With optB88-vdW, we obtain for a (111) slab of Rb2SbCl6 [Fm-3m] (slab thickness = 17.5 Å) (remark: doubtful: it includes the strain energy of another functional's geometry) a surface energy per unit area of 0.2 J m⁻². Calculations on the (11-20) surface of TiSiC2 [P63mc] (6.5 Å film) with DFT-PBE yield a surface energy per unit area of 1.9 J m⁻². Calculations on a (10-10) slab of BiPd [P63/mmc] (slab thickness = 3.7 Å) with DFT-PBEsol yield a surface energy per unit area of 0.7 J m⁻². Calculations on the (11-20) surface of ScTlSe2 [R-3m] (7.8 Å film) with LAK (remark: doubtful: it includes the strain energy of another functional's geometry) yield a surface energy per unit area of 0.5 J m⁻². With SCAN, we obtain for a (001) slab of BaSi [Cmcm] (slab thickness = 8.3 Å) (remark: doubtful: it includes the strain energy of another functional's geometry) a surface energy per unit area of 0.6 J m⁻². Calculations on a (110) slab of Ta [Im-3m] (slab thickness = 9.3 Å) with MACE-MPA-0 (machine-learned potential) yield a surface energy per unit area of 2.2 J m⁻². Experiment gives Ta (bcc, Im-3m) a mean surface energy of 2.9 J/m² (value for 0 K). With DFT (LDA), we obtain for a (100) slab of B19 TiPt (slab thickness = 6.9 Å) (remark: doubtful: it includes the strain energy of another functional's geometry) a surface energy per unit area of 2.3 J m⁻². Calculations on a (010) slab of Al5InP3As3 [Cm] (slab thickness = 12.0 Å) with DFT (LDA) (remark: doubtful: it includes the strain energy of another functional's geometry) yield a surface energy per unit area of 1.0 J m⁻².